Crystal  Space group  System  Theory  Remark  Result  expt.
SiGe  Imm2  -  GFN1-xTB (tight binding)  -  lowest zone-center optical phonon frequency (negative if imaginary) 54.35 cm-1  -
moissanite-6H (SiC)  -  biaxially strained by +1.2% in the (11-20) plane  r2SCAN+D4  -  electron band mass 0.48 m0  unstrained SiC (6H, P63mc): electron mass 0.69 m_e
W4GeC3  P-43m  -  MACE-MPA-0 (machine-learned potential)  -  formation energy from the elements 0.65 eV atom⁻¹  -
Fe3Ni3Se8  C2/m  biaxially strained by -1.5% in the (001) plane  optB88-vdW  -  net magnetic moment μ 0.14 μB/atom  -
SnHfSi2O8  Imm2  (001) in-plane biaxial strain of +1.6%, no out-of-plane cell relaxation  r2SCAN  doubtful  strain energy 6.539 meV atom⁻¹  -
MgHgH3F  Amm2  P = 2 GPa  HSEsol  -  calculated VBM–CBM gap 1.02 eV  -
ordered WS1.5Se0.5  -  two-dimensional structure, keeping the Ti2S3Se lattice  HSE06  -  calculated direct gap E_g,dir 1.751 eV  -
Lu3CuS3Te2  P-62m  biaxially strained by +3% in the (10-10) plane  PBE  -  directionally averaged hole effective mass (harmonic mean) 1.243 m0; strain energy 7.246 meV atom⁻¹; average in-plane stress (σ_xx + σ_yy)/2 (tensile > 0) 1.133 GPa  -